Formula; Symmetry; Method; Remark; Energy of mixing from Mg2Pt2Ga and Mg2Au2Ga in the Immm structure [meV/atom]
Mg2PtAuGa; C2/c; SG4; doubtful; -8.838